DFT results

Within r2SCAN+D3(BJ)-ATM+SOC, the (001) surface of KGaH2 (#63) (9.0 Å film) is found to have an IP of 3.00 eV.
Within MS1, the (110) surface of MgCN2 (I-42d) (12.6 Å film) (remark: doubtful: the cells may differ in a second way, such as a distortion that only some of them made, so their differences needn't come from the stated change) is found to have an IP of 6.43 eV.
A sheet of HfZrS4 (#15) (2 layers) was studied in r2SCAN+D3(BJ)+SOC, where its IP equals 6.65 eV.
Within PBEsol+D3, the (010) surface of SiGeO4 (#65) (12.3 Å film) is found to have an IP of 7.81 eV.
The (111) surface of Rb2ZrBr6 (Fm-3m) (18.4 Å film) was studied in HISS, where its IP equals 7.58 eV.
Within HSE12s, an As atom occupying an O lattice site (AsO) (1-fold site) in a sheet of zirconium tungstate (1 in 24) (remark: doubtful) is found to have an IP of 7.14 eV.
Within DFT-PBEsol, the (100) surface of CdHg2Zn2Se5 (#119) (6.3 Å film) is found to have an IP of 5.36 eV.
The (010) surface of BeZnS2 (#8) (9.0 Å film) was studied in hybrid DFT (HSE06), where its IP equals 6.92 eV.
Within DFT (r2SCAN), the (100) surface of theta-aluminum(III) oxide (11.5 Å film) is found to have an IP of 7.22 eV.
Within r2SCAN-L, the (11-20) surface of Na5HCl4 (#166) (7.8 Å film) is found to have an IP of 5.05 eV.
The (100) surface of In5PAs4 (#44) (8.6 Å film) was studied in DFT (r2SCAN), where its IP equals 5.20 eV.
The (100) surface of NaAsS2 (#15) (13.2 Å film) was studied in DFT (LDA), where its IP equals 5.27 eV.
The (10-10) surface of RbKNaSb (#164) (14.6 Å film) was studied in DFT-PBEsol, where its IP equals 1.68 eV.
The (001) surface of YAgS2 (#113) (8.2 Å film) was studied in hybrid DFT (HSE06), where its IP equals 6.16 eV.
Within hybrid DFT (HSE06), the (010) surface of wurtzite-derived cadmium germanium nitride (13.7 Å film) is found to have an IP of 6.35 eV.
Within r2SCAN-L, the (001) surface of Cs2HgF4 (#139) (7.1 Å film) is found to have an IP of 4.77 eV.
Within DFT (r2SCAN), the (11-20) surface of barium fluosilicate (#166) (10.8 Å film) is found to have an IP of 9.11 eV.
Within DFT (r2SCAN), a neutral S vacancy (site 2 of 4) in a sheet of SnPt3S8 (36-atom cell) is found to have an IP of 6.16 eV.
The (110) surface of Sr3BeN2O (#123) (10.6 Å film) was studied in DFT (r2SCAN), where its IP equals 2.87 eV.
A sheet of RhPoBr (C2/m) (1 layer) was studied in HSE12, where its IP equals 6.09 eV.
The (100) surface of melilite-type Ba2CuGe2O7 (8.5 Å film) was studied in HISS, where its IP equals 5.54 eV.
The (100) surface of BaCaCdAsBi (#36) (9.1 Å film) was studied in DFT-PBEsol, where its IP equals 3.71 eV.
The (100) surface of thallium gallium selenide (#140) (8.0 Å film) was studied in WC, where its IP equals 5.67 eV.
Within r2SCAN+D3(BJ), a sheet of As (P-3m1) (1 layer) is found to have an IP of 5.67 eV.
The (100) surface of Ge2STe (#11) (17.3 Å film) was studied in hybrid DFT (HSE06), where its IP equals 4.72 eV.
The (010) surface of Fr4RbBr5 (#71) (7.3 Å film) was studied in hybrid DFT (HSE06), where its IP equals 6.35 eV.
The (11-20) surface of BaGaGeH (#156) (8.6 Å film) was studied in DFT-PBEsol, where its IP equals 3.70 eV.
The (010) surface of HgSnS (#11) (9.9 Å film) was studied in PBEsol+D3(BJ), where its IP equals 4.23 eV.
Within DFT (LDA), the (11-20) surface of ZnAlAsS (R3m) (9.8 Å film) is found to have an IP of 5.74 eV.
The (100) surface of BeHg3S4 (#121) (8.4 Å film) was studied in N12, where its IP equals 6.04 eV.
The (001) surface of silver(I) tellurite (#14) (10.8 Å film) was studied in hybrid DFT (HSE06), where its IP equals 5.74 eV.
Within DFT-PBEsol, the (100) surface of In3Al2PAs4 (Imm2) (4.1 Å film) is found to have an IP of 5.28 eV.